We ran GGA-PBEsol on ThPbS$_{3}$ in P2$_{1}$/m and found that its harmonic average of the effective mass of holes over crystal directions is 0.622 m_0.